DFT results

When NbW3Ti2C6 in C2/m, #12 is calculated with PET-OMAD-S (machine-learned potential), the enthalpy of formation is -0.42 eV/atom.
When ordered InAl0.25Ga0.75O3 in R3, #146 is calculated with DFT (PBE), the enthalpy of formation is -1.78 eV/atom.
We ran MACE-MPA-0 (machine-learned potential) on Ta2VCN2 in Amm2 and found that its enthalpy of formation is -0.70 eV/atom.
When GePb2 in I-4m2, #119 is calculated with DFT (PBE), the enthalpy of formation is 0.27 eV/atom.
We ran DFT (PBE) on a sheet of Zr2Se3Te in Cm (1 layer) (remark: doubtful: it includes the strain energy of another functional's geometry) and found that its enthalpy of formation is -1.24 eV/atom.
We ran SevenNet-l3i5 (machine-learned potential) on Zr3Cu4Pb2 in P-62m and found that its enthalpy of formation is -0.06 eV/atom.
When chalcopyrite cadmium silicon arsenide is calculated with DFT (PBEsol), the enthalpy of formation is -0.10 eV/atom. In the lab, CdSiAs2 (I-42d) shows a formation enthalpy of -74.5 kJ/mol, or -0.193 eV/atom.
We ran PET-OMat-S (machine-learned potential) on In3AlGa2P3As3 in P31m, #157 and found that its enthalpy of formation is -0.27 eV/atom.